We ran r²SCAN on an O vacancy with 2 H added, near the interface between amorphous HfO2 and the amorphous SiO2 beneath it (model 2) (0.3 Å into the amorphous HfO2 from interface 1) (remark: one site in one model; a lower structure may be missing; includes a wider rearrangement of the stack; its depth differs with its charge; not checked against measurements) and found that its E_b relative to 2 free H atoms (positive if bound), at fixed charge q = +2 is 4.72 eV and its energy released on binding 2 free H atoms, for E_F at mid-gap of amorphous HfO2 is 4.72 eV.

When a V_O carrying 2 extra H atoms near the Al2O3/GaN(0001) heterointerface (2.7 Å into the amorphous Al2O3 from interface 1, the Ga face, (0001), of GaN against Al2O3) is calculated with HSE (remark: one site in one model; the carrier is trapped on other atoms nearby; not checked against measurements), the E_b relative to 2 free H atoms (positive if bound), at fixed charge q = +1 is 3.21 eV.

When a Si vacancy with added 2 H near the interface of pseudomorphic Si0.75Ge0.25 on Si(001) (3.4 Å into the Si0.75Ge0.25 from interface 1) is calculated with HSE (remark: one site in one model; not checked against measurements), the E_b relative to 2 free H atoms (positive if bound), at fixed charge q = -2 is 4.95 eV, the binding energy relative to 2 free H atoms (positive if bound), Fermi level at mid-gap of Si0.75Ge0.25 is 5.87 eV and the energy released on binding 2 free H atoms, E_F = E_CBM of Si0.75Ge0.25 is 5.14 eV.

We ran HISS on an O vacancy decorated with 2 H atoms in the interfacial region of orthorhombic Hf0.5Zr0.5O2(100) on amorphous Al2O3 (0.0 Å into the amorphous Al2O3 from interface 1) (remark: one site in one model; a lower structure may be missing; the passivant doesn't stay bonded at the defect; a nearby site is lower; a lower state of another sort isn't counted; its depth differs with its charge; not checked against measurements) and found that its binding energy (positive if bound) relative to 2 free H atoms (Fermi level at the VBM of orthorhombic Hf0.5Zr0.5O2) is 11.95 eV and its binding energy (positive if bound) relative to 2 free H atoms (Fermi level at mid-gap of orthorhombic Hf0.5Zr0.5O2) is 5.50 eV.

When a C vacancy with added 2 H near the interface of nitrided SiO2 on the polar faces of 4H-SiC (3.8 Å into the 4H-SiC from interface 1, the Si face, (0001), of 4H-SiC against nitrided SiO2) is calculated with r²SCAN (remark: one site in one model; not checked against measurements), the binding energy (positive if bound) relative to 2 free H atoms (Fermi level at mid-gap of 4H-SiC) is 4.96 eV and the binding energy (positive if bound) relative to 2 free H atoms (Fermi level at the CBM of 4H-SiC) is 4.08 eV.